DFT results

## IrO2 (P42/mnm), rutile-type structure, in shear on (110) along [001], other stresses relaxed
r²SCAN results
distance between the Ir-O neighbours that the load stretches most (at 17.5% shear strain): 2.012 Å
distance between the Ir-O neighbours that the load stretches most (at 21% shear strain): 2.036 Å
distance between the Ir-O neighbours that the load stretches most (at 24.5% shear strain): 2.064 Å
distance between the Ir-O neighbours that the load stretches most (at 28% shear strain): 2.099 Å